## reaction of MoH(O)2Cl with H2 to form MoH2(O)2 and HCl in the gas phase
PW6B95-D3(BJ)//ωB97X-D3(BJ) results
remark: the same calculation in ωB97M-V missed its lab check on transition metals' reaction enthalpies
H(products) − H(reactants) at 298 K: 142.8 kJ/mol